Calculated properties

With phonons alone in PBEsol, at 300 K, we obtain for PaRhGa2 (Cmcm) a 300 K mean free path of conduction electrons of 8.0 nm.
With r2SCAN, we obtain for LaPd2Al3 (P6/mmm) an electrical resistivity due to phonon scattering at 300 K in the direction of highest conductivity, calculated with r²SCAN of 14.37 μΩ-cm, a maximum-to-minimum directional resistivity ratio from the r²SCAN functional of 1.13, a r2SCAN electron-phonon resistivity at 77 K in the Ziman approximation of 2.52 μΩ-cm, a temperature coefficient of the phonon-limited resistivity at 300 K in r2SCAN of 0.364 % per K, a Drude relaxation time at 300 K of 10.1 fs and an intraband plasma energy at the r2SCAN level of 5.57 eV.
With r2SCAN+rVV10, from the Fermi surface, we obtain for Y3Se4 (Pm-3m) a mean plasma frequency of 3.73 eV.
With r2SCAN, we obtain for MgMo2N3 (R-3m) a magnetization M of 0.00 μB/atom.
Calculations on half-Heusler HfIrSb (F-43m) with r2SCAN+rVV10, averaged at 300 K yield an avg. mh* of 0.51 mₑ.
Calculations on LaFe3O6 (C2/m) with r2SCAN+U yield a magnetization M of 0.00 μB/atom.
With r2SCAN, we obtain for OsSi2 (I4/mmm) (no spin) a formation energy of 0.09 eV/atom. Measurements on OsSi2 (Cmce) find a formation enthalpy of -24.6 kcal/mol (298 K).
With rev-vdW-DF2, we obtain for BeI2Cl4 (P-4) a mass density of 2.48 g/cm3 and a signed distance to the hull of all other phases (positive above) of 95 meV/atom.
With the Bethe-Salpeter equation (on r2SCAN's bands), we obtain for ordered Mg3.5Hg0.5Ta2O9 (P3) a first bright exciton's total oscillator strength of 0.47 per nm³, an exciton singlet–triplet splitting of 370.8 meV, a polarization-maximized oscillator strength of the lowest bright excitonic transition of 0.7 per nm³, an Eb^BSE (lowest singlet exciton) of 0.591 eV, a first bright exciton energy above S1 of 0.000 meV and an energy difference ΔE between the first non-dark singlet state and the lowest singlet state of 0.000 meV.
With r2SCAN, we obtain for cubic Laves phase ThMg2 a formation energy of 0.00 eV/atom. Experiment gives ThMg2 (phase not stated) a formation enthalpy of -7.5 kcal/mol (298 K).
With HSE06, we obtain for Sr2Mn2SbAsF2 (P4mm) a calculated direct band gap of 1.39 eV.
With vdW-DF-cx, we obtain for LiPtH (P4/mmm) an atomic volume of 9.6 Å3/atom.
With HSE06, we obtain for Na4O(O2) (P2/m) a calculated bandgap energy of 3.19 eV.
With r2SCAN, we obtain for MgGe2O4 (P2/m) a formation energy of -1.98 eV/atom.
Calculations on Cu2ZrBr3Cl3 (P3) with r2SCAN yield a mass density of 3.90 g/cm3, a signed distance to the hull of all other phases (positive above) of 55 meV/atom and a crystal binding energy relative to isolated atoms of 3.59 eV/atom.
Calculations on Ge3Te2Se (P3m1) with r2SCAN+D4 yield a calculated bandgap energy of 0.41 eV.
Calculations on Sc3CSb (Pm-3m) with r2SCAN yield a formation energy of -0.88 eV/atom.
With r2SCAN+rVV10, we obtain for Nd3PaN4 (Pm-3m) an atomic volume of 16.3 Å3/atom.
Calculations on Cs2GeBr2F4 (I4/mmm) (window: 120 400) with PBEsol yield a highest Γ-point phonon frequency without LO–TO splitting of 554 1/cm.
Calculations on cubic Cs2HfBr6 with r2SCAN yield a magnetization M of 0.00 μB/atom.
With r2SCAN, we obtain for K2NaInP2 (Ibam) an electronic part of the relative permittivity at the r²SCAN level of 5.84.
Calculations on Li4AgCl5 (C2/m) with r2SCAN yield an electronic part of the relative permittivity at the r²SCAN level of 3.13.
With r2SCAN+rVV10, we obtain for Li2CeP2 (P-3m1) a mass density of 3.64 g/cm3, a signed distance to the hull of all other phases (positive above) of 14 meV/atom and a crystal binding energy relative to isolated atoms of 4.06 eV/atom. When it is measured, the density is 3.41 g/cm³ (anti-Ce2O2S (La2O3) type).
Calculations on Ca2PdH4 (I4/mmm) (temperature: 600, bands: hse06) with Boltzmann transport with scattering in proportion to the density of states (r2SCAN's bands fitted to HSE06's, with spin-orbit coupling) yield an undoped Seebeck coefficient at 600 K (scattering rate proportional to the DOS) of -271 μV K⁻¹.